Relaxed structures from a DFT study of a free-standing (111) film of 5 cation layers cut from monoclinic (P21/c) HfO2; with 1 × (3 O replaced by 2 N) on each face per 49 Å² cell

They can include metastable forms, forms that only their symmetry keeps from distorting, and reference structures, such as a clean host or a free molecule. Many lattices were held, and may come from another functional. Learned potentials proposed many of the starting structures, and made any amorphous part.

A film (20 Hf, 4 N and 34 O atoms), relaxed in r2SCAN+rVV10:
58
Lattice="7.2621 0 0 -3.1046 6.6914 0 0 0 27" pbc="T T F"
O 1.651 5.356 6.976
O -0.242 0.862 7.074
O 3.464 1.924 7.219
Hf 5.134 0.567 7.76
Hf 1.559 1.199 7.888
Hf 3.223 4.04 8.041
Hf -0.005 4.631 8.169
N 5.288 4.192 8.261
N 1.285 3.077 8.45
O 0.02 6.595 8.778
O 2.881 5.81 9.099
O 5.506 1.578 9.491
O 1.065 0.884 9.845
O 3.323 3.286 9.967
O -0.074 4.402 10.242
Hf 5.282 3.385 10.42
Hf 1.393 2.883 10.65
Hf 6.46 0.185 10.768
Hf -0.496 6.442 10.901
O -2.378 5.435 11.208
O 1.464 6.562 11.428
O -0.466 2.192 11.58
O 2.36 1.493 11.904
O 1.888 3.982 12.305
O 4.661 3.209 12.534
O -0.422 5.553 12.828
O 3.452 6.638 12.969
Hf -2.342 5.152 13.403
Hf 1.554 5.681 13.379
Hf 6.198 2.029 13.621
Hf 2.831 2.558 13.598
O 4.3 1.071 14.031
O 0.911 2.157 14.172
O 3.09 4.501 14.466
O -1.399 3.727 14.696
O -1.87 6.217 15.096
O 0.956 5.518 15.42
O 6.288 1.147 15.572
O 2.868 2.275 15.792
Hf 0.985 1.268 16.099
Hf 4.396 0.834 16.232
Hf -0.903 4.827 16.351
Hf 2.47 4.325 16.58
O 0.564 3.308 16.758
O 4.428 4.425 17.034
O 2.529 0.135 17.156
O 2.245 6.132 17.509
O 4.87 1.9 17.9
O 0.469 1.116 18.223
N -0.796 4.633 18.55
N 2.464 3.519 18.739
Hf 0.495 3.08 18.831
Hf 4.528 3.67 18.959
Hf -1.07 6.511 19.112
Hf 5.722 0.452 19.24
O 4.288 5.787 19.781
O 3.837 0.157 19.926
O 6.1 2.354 20.024

A film (20 Hf, 4 N and 34 O atoms), relaxed in r2SCAN+rVV10:
58
Lattice="7.2621 0 0 -3.1046 6.6914 0 0 0 27.1" pbc="T T F"
O 1.654 5.356 7.015
O -0.24 0.863 7.116
O 3.467 1.924 7.261
Hf 5.137 0.566 7.8
Hf 1.562 1.2 7.927
Hf 3.227 4.04 8.083
Hf -0.004 4.628 8.207
N 5.29 4.192 8.301
N 1.288 3.077 8.49
O 0.022 6.593 8.814
O 2.884 5.81 9.14
O 5.511 1.579 9.531
O 1.067 0.885 9.883
O 3.325 3.283 10.008
O -0.072 4.401 10.282
Hf 5.283 3.383 10.466
Hf 1.394 2.884 10.691
Hf 6.463 0.185 10.809
Hf -0.496 6.441 10.932
O -2.375 5.435 11.245
O 1.465 6.563 11.461
O -0.464 2.191 11.624
O 2.36 1.488 11.944
O 1.895 3.978 12.348
O 4.662 3.21 12.578
O -0.421 5.56 12.861
O 3.455 6.633 13.01
Hf -2.328 5.155 13.446
Hf 1.552 5.685 13.406
Hf 2.836 2.541 13.636
Hf 6.203 2.024 13.671
O 4.309 1.067 14.07
O 0.917 2.154 14.219
O 3.094 4.499 14.508
O -1.383 3.728 14.726
O -1.886 6.21 15.149
O 0.957 5.51 15.434
O 6.288 1.17 15.639
O 2.878 2.265 15.835
Hf 0.993 1.276 16.161
Hf 4.399 0.806 16.293
Hf -0.904 4.806 16.4
Hf 2.5 4.345 16.54
O 0.644 3.331 16.848
O 4.429 4.374 17.085
O 2.521 0.109 17.19
O 2.245 6.077 17.559
O 4.766 1.859 17.965
O 0.504 1.147 18.272
N -0.786 4.612 18.564
O 2.497 3.458 18.926
Hf 0.484 3.083 18.983
Hf 4.62 3.648 19.09
Hf -1.084 6.487 19.155
Hf 5.702 0.514 19.327
O 4.305 5.739 19.81
O 3.807 0.11 19.977
N 6.093 2.409 20.085

A film (20 Hf, 4 N and 34 O atoms), relaxed in r2SCAN+rVV10:
58
Lattice="7.2621 0 0 -3.1046 6.6914 0 0 0 27.1" pbc="T T F"
O 1.66 5.362 6.999
O -0.234 0.87 7.098
O 3.474 1.928 7.245
Hf 5.144 0.572 7.784
Hf 1.568 1.206 7.909
Hf 3.235 4.044 8.069
Hf 0.002 4.632 8.191
N 5.297 4.199 8.284
N 1.295 3.082 8.475
O 0.028 6.598 8.798
O 2.891 5.816 9.124
O 5.52 1.587 9.515
O 1.074 0.89 9.866
O 3.333 3.284 9.994
O -0.068 4.405 10.269
Hf 5.289 3.386 10.461
Hf 1.4 2.888 10.676
Hf 6.47 0.193 10.792
Hf -0.493 6.446 10.91
O -2.371 5.441 11.228
O 1.469 6.572 11.44
O -0.455 2.193 11.613
O 2.359 1.488 11.933
O 1.902 3.979 12.332
O 4.674 3.215 12.567
O -0.416 5.57 12.843
O 3.461 6.638 12.994
Hf -2.319 5.165 13.428
Hf 1.555 5.69 13.378
Hf 2.831 2.527 13.628
Hf 6.222 2.02 13.669
O 4.314 1.072 14.063
O 0.922 2.178 14.232
O 3.113 4.496 14.478
O -1.375 3.737 14.709
O -1.897 6.205 15.157
O 0.962 5.499 15.389
O 6.295 1.176 15.636
O 2.88 2.261 15.855
Hf 0.993 1.272 16.238
Hf 4.405 0.79 16.292
Hf -0.918 4.791 16.369
Hf 2.517 4.361 16.464
O 0.684 3.393 16.892
O 4.435 4.364 17.122
O 2.558 0.031 17.18
O 2.249 6.042 17.547
O 4.759 1.847 17.954
N 0.518 1.142 18.337
O -0.794 4.592 18.534
Hf 0.514 3.034 19.019
Hf 4.554 3.622 19.138
O 2.512 3.356 19.184
Hf -1.111 6.52 19.154
Hf 5.749 0.561 19.296
O 3.802 0.099 19.925
O 4.388 5.63 19.851
N 6.048 2.459 20.101

A film (20 Hf, 4 N and 34 O atoms), relaxed in r2SCAN+rVV10:
58
Lattice="7.2621 0 0 -3.1046 6.6914 0 0 0 27" pbc="T T F"
O -0.227 0.959 7.013
O 1.716 5.384 6.979
O 3.538 1.983 7.185
Hf 5.177 0.627 7.741
O -1.985 4.362 7.739
Hf 1.595 1.246 7.812
Hf 3.224 4.111 7.956
Hf -0.034 4.63 8.081
N 1.349 3.128 8.328
O 0.012 6.605 8.661
O 3.006 5.893 9.036
O 5.528 1.676 9.462
O 1.081 0.926 9.772
O 3.384 3.394 9.881
N -0.194 4.355 10.108
Hf 1.393 2.938 10.556
Hf 5.299 3.37 10.622
Hf 6.485 0.219 10.757
Hf -0.497 6.394 10.805
O -2.406 5.465 11.22
O 1.478 6.549 11.358
O -0.447 2.162 11.631
O 2.395 1.507 11.823
O 1.878 3.969 12.267
O 4.694 3.232 12.595
O -0.428 5.594 12.803
O 3.446 6.639 12.991
Hf 1.547 5.69 13.317
Hf 2.812 2.505 13.533
Hf -2.307 5.205 13.467
Hf 6.22 2.02 13.683
O 4.321 1.071 14.009
O 0.933 2.117 14.198
O 3.073 4.478 14.405
O -1.374 3.741 14.733
O -1.891 6.203 15.177
O 0.951 5.548 15.369
O 6.288 1.161 15.642
O 2.911 2.245 15.779
Hf 4.387 0.8 16.243
Hf 1.001 1.315 16.195
Hf 2.467 4.34 16.378
Hf -0.889 4.771 16.444
N 0.698 3.355 16.892
O 4.382 4.315 17.12
O 2.529 0.092 17.229
O 2.239 6.033 17.538
O 4.759 1.816 17.964
O 0.492 1.105 18.339
N -0.846 4.582 18.672
Hf 0.538 3.08 18.919
Hf 4.542 3.598 19.044
Hf -1.091 6.463 19.189
Hf 5.693 0.39 19.259
O 2.488 3.347 19.263
O 4.228 5.727 19.815
O 3.836 0.059 19.987
O 6.05 2.325 20.021

A film (20 Hf, 4 N and 34 O atoms), relaxed in r2SCAN+rVV10:
58
Lattice="7.2621 0 0 -3.1046 6.6914 0 0 0 27.1" pbc="T T F"
O 1.714 5.37 7.022
O -0.228 0.94 7.059
O 3.534 1.974 7.228
Hf 5.173 0.614 7.782
O -1.987 4.344 7.805
Hf 1.592 1.235 7.859
Hf 3.219 4.095 8.001
Hf -0.035 4.621 8.133
N 1.345 3.116 8.376
O 0.012 6.598 8.706
O 2.996 5.878 9.082
O 5.529 1.666 9.499
O 1.08 0.915 9.819
O 3.38 3.376 9.924
N -0.19 4.351 10.158
Hf 1.392 2.93 10.607
Hf 5.299 3.359 10.654
Hf 6.478 0.21 10.796
Hf -0.497 6.392 10.856
O -2.413 5.453 11.26
O 1.471 6.557 11.408
O -0.448 2.154 11.666
O 2.375 1.499 11.884
O 1.893 3.974 12.311
O 4.683 3.215 12.624
O -0.431 5.577 12.841
O 3.436 6.63 13.025
Hf 1.542 5.68 13.371
Hf -2.325 5.186 13.477
Hf 2.796 2.508 13.594
Hf 6.218 2.009 13.716
O 4.295 1.067 14.069
O 0.918 2.152 14.244
O 3.088 4.476 14.475
O -1.377 3.736 14.745
O -1.89 6.21 15.18
O 0.961 5.504 15.409
O 6.29 1.144 15.65
O 2.87 2.261 15.862
Hf 0.989 1.258 16.249
Hf 4.384 0.808 16.279
Hf -0.904 4.802 16.419
Hf 2.491 4.333 16.473
O 0.653 3.349 16.85
O 4.404 4.379 17.082
O 2.568 0.073 17.201
O 2.223 6.051 17.557
O 4.822 1.865 17.947
N 0.492 1.12 18.352
N -0.826 4.571 18.586
Hf 0.517 3.051 18.937
O 2.486 3.473 18.909
Hf 4.577 3.648 19.037
Hf 5.778 0.443 19.242
Hf -1.088 6.483 19.163
O 4.251 5.656 19.842
O 3.829 0.152 19.937
O 6.035 2.402 20.078
